DFT results

Within DFT-LDA, the (100) surface of V4Ru4Ni5 (space group I4/m) (13.8 Å film) is found to have a DOS near E_F (about ±0.2 eV) of 0.971 states/eV per atom. Within DFT (PBEsol), the Ga1 In2 Sr4 (10-11) surface (space group R-3m) (14.3 Å film) is found to have a surface energy σ of 0.66 J/m^2. the Ir5 Pd1 (10-10) surface (space group P-3m1) (7.0 Å film) was studied in r2SCAN meta-GGA, where its electron work function equals 5.20 eV. A neutral vacant As site (site 4 of 4) in Al6 As7 Ga1 (space group I-4m2) (28-atom cell) was studied in DFT-LDA, where its calculated largest spacing between adjacent energy levels near the Fermi level equals 0.468 eV and its calculated occupied-unoccupied gap equals 0.000 eV.